Calculated properties

formula & symmetry & functional & remark & magnetic moment [μB per atom] \\
\hline
TlBiSI2 & P21/m & rev-vdW-DF2 & - & 0.0 \\
orthorhombic GeSnTh3 & Cmmm, #65 & r²SCAN & - & 0.0 \\
monoclinic CoMnN3P & Cc, #9 & r2SCAN+rVV10 & - & 0.0 \\
orthorhombic AlSi2Y2 & Immm, #71 & GGA-PBE & - & 0.0 \\
hexagonal Co3ReZr2 & P63/mmc, #194 & r²SCAN & - & 0.0 \\
tetragonal N3Ta2Zr4 & P4mm, #99 & r²SCAN & - & 0.0 \\
zircon-type NpO4Si & - & GGA-PBE & - & 0.5 \\
tetragonal B2Os5Ta3 & P4/mbm, #127 & GGA-PBE & - & 0.0 \\
monoclinic Cs2F7Pa & C2/c, #15 & r²SCAN & - & 0.0 \\
YBiCl6 & P-6 & r2SCAN+D4 & - & 0.0 \\
ferroelectric H2KO4P & - & r²SCAN & - & 0.0 \\
α-NaMnO2 & C2/m & r2SCAN+rVV10 & - & 0.0 \\
monoclinic Li2O3Sn & C2/c, #15 & r²SCAN & - & 0.0 \\
tetragonal NaO4SmV & P-421m, #113 & r2SCAN+U & 4f moments left out & 0.0 \\
orthorhombic Ac2AsHO2 & Imm2, #44 & DFT-LDA & - & 0.0 \\
Al2SiS & Pna21 & r²SCAN & - & 0.0 \\
K5Mo4Re7O31 & Amm2 & r²SCAN & the magnetic order is undecided & 0.0 \\
rhombohedral Ag2NiO2 & R-3m, #166 & GGA-PBEsol & the magnetic order is undecided & 0.1 \\
hexagonal Sb5TiU3 & P63/mcm, #193 & GGA-PBEsol & - & 0.9 \\
monoclinic Ba2(OH)4·3H2O & Pm, #6 & r2SCAN+rVV10 & - & 0.0 \\
tetragonal CuO & P42/mmc, #131 & r2SCAN+rVV10 & - & 0.0 \\
orthorhombic CsF6GaMn & Imma, #74 & r2SCAN+U & - & 0.0 \\
wurtzite MgSe & P63mc, #186 & r2SCANh & - & 0.0 \\
NaCaMnO4 & Fdd2 & r²SCAN & the magnetic order is undecided & 0.3 \\